Calculated properties

compound & symmetry & case & theory & remark & result \\
\hline
WMoSe2Te2 & - & free-standing 2D crystal & DFT (PBEsol) & - & harmonic mean of the directional hole effective masses 0.637 m_e \\
ZrSSe & P3m1 & free-standing 2D crystal, 1L nanosheet & PBE+D3(BJ) & - & harmonic mean of the directional hole effective masses 0.204 m_e \\
WMo3S5Se3 & Pm & - & LAK & - & harmonic mean of the directional hole effective masses 0.821 m_e \\
SnGeTi2O8 & Pmmm & - & DFT (r2SCAN) & - & harmonic mean of the directional hole effective masses 1.655 m_e; isotropic shear modulus μ (Hill approximation) 117.6 GPa; VRH Young's modulus 301.3 GPa; largest normal-mode wavenumber at the simulation cell's Brillouin-zone center 837.6 cm^-1 \\
SnO & Pmn21 & - & PBE+D3(BJ) & - & harmonic mean of the directional hole effective masses 0.913 m_e \\
K2BiSbO6 & R3 & - & DFT (PBE) & doubtful & harmonic mean of the directional hole effective masses 5.863 m_e \\
Y4In4AlGaN10 & P2/m & - & vdW-DF-cx & - & harmonic mean of the directional hole effective masses 0.648 m_e \\
In3GaSc2N6 & Cm & - & DFT (r2SCAN) & - & harmonic mean of the directional hole effective masses 0.980 m_e \\